Simulation summary

With PET-MAD-S 1.6+D3(BJ) (machine-learned potential), we obtain for GaAl3N4 [P3m1] (-0.8% uniaxial strain along [0001]) a softest optical mode frequency at q = 0 (negative if unstable) of 137.1 cm-1.
With rev-vdW-DF2, we obtain for GaP [P63/mmc] a softest optical mode frequency at q = 0 (negative if unstable) of -128.6 cm-1.
With GGA-PBEsol, we obtain for TlBPAs [R3m] a softest optical mode frequency at q = 0 (negative if unstable) of 43.61 cm-1.
Calculations on Mo₃Ni [Pm3̄m] with MACE-MPA-0 (machine-learned potential) yield a softest optical mode frequency at q = 0 (negative if unstable) of 119.5 cm-1.
Calculations on an atomically thin sheet of SnS₂ (in-plane εxx = εyy = +4.5%) with GGA-PBEsol yield a softest optical mode frequency at q = 0 (negative if unstable) of 184.9 cm-1.
With GGA-PBEsol, we obtain for Li₂O [Pn3̄m] a softest optical mode frequency at q = 0 (negative if unstable) of -87.07 cm-1.
Calculations on ordered Sn₀.₁₂₅Ge₀.₁₂₅Si₀.₇₅ [R3m] (+3.6% (0001) biaxial strain) with r²SCAN yield a softest optical mode frequency at q = 0 (negative if unstable) of 103.2 cm-1.
Calculations on Ga4SeS3 [P3m1] (+1% biaxial strain in the (0001) plane) with PET-OMat-S+D3(BJ) (machine-learned potential) yield a softest optical mode frequency at q = 0 (negative if unstable) of 21.24 cm-1.
Calculations on 3R-WS2 [R3m] (at 0.5 GPa) with optB88-vdW yield a softest optical mode frequency at q = 0 (negative if unstable) of 287.3 cm-1.
With PET-OMat-S (machine-learned potential), we obtain for SnSi₅ [P3m1] a softest optical mode frequency at q = 0 (negative if unstable) of 65.57 cm-1.
Calculations on Al₂O₃ [R3m] with rigid-ion Morse (force field) yield a softest optical mode frequency at q = 0 (negative if unstable) of 200.6 cm-1.
Calculations on ordered AlSe₀.₅S₀.₅ [R3m] with DFT-LDA yield a softest optical mode frequency at q = 0 (negative if unstable) of 74.89 cm-1.
Calculations on In₃Ga₃As₄Sb₂ [P3m1] with PET-OMat-S (machine-learned potential) yield a softest optical mode frequency at q = 0 (negative if unstable) of 26.23 cm-1.
With GFN1-xTB (tight binding), we obtain for ordered GaP₀.₂₅As₀.₇₅ [Amm2] a softest optical mode frequency at q = 0 (negative if unstable) of 50.25 cm-1.
Calculations on Al₂BiPO₈ [P222] with SevenNet-l3i5+D3(BJ) (machine-learned potential) yield a softest optical mode frequency at q = 0 (negative if unstable) of -102.0 cm-1.
With GGA-PBEsol, we obtain for zinc-blende FeN [F-43m] (-1.6% uniaxial strain along [110]) a softest optical mode frequency at q = 0 (negative if unstable) of 648.3 cm-1.
With GGA-PBE, we obtain for GaBP2 [P-4m2] a softest optical mode frequency at q = 0 (negative if unstable) of 167.8 cm-1.
Calculations on CoCu₂Al [P2/m] with GGA-PBE yield a softest optical mode frequency at q = 0 (negative if unstable) of 65.54 cm-1.
Calculations on Sr₂HfNbO₆ [I4/m] with MACE-MPA-0 (machine-learned potential) yield a softest optical mode frequency at q = 0 (negative if unstable) of -61.03 cm-1.
Calculations on ordered AlP₀.₂₅As₀.₇₅ [Pc] with GFN1-xTB (tight binding) yield a softest optical mode frequency at q = 0 (negative if unstable) of 49.03 cm-1.
With AM05, we obtain for hexagonal-diamond Ge [P63/mmc] (+3.6% shear strain between [11-20] and [0001]) a softest optical mode frequency at q = 0 (negative if unstable) of 51.08 cm-1.
With PET-MAD-S 1.6 (machine-learned potential), we obtain for ZnO [F4̄3m] (-1% (111) biaxial strain) a softest optical mode frequency at q = 0 (negative if unstable) of 397.5 cm-1.
With MACE-MPA-0 (machine-learned potential), we obtain for Ni₂PtPd [Pmmm] a softest optical mode frequency at q = 0 (negative if unstable) of 91.03 cm-1.
Calculations on ordered In₀.₅Al₀.₅N [P3m1] (+1% (0001) biaxial strain) with GGA-PBEsol yield a softest optical mode frequency at q = 0 (negative if unstable) of 145.0 cm-1.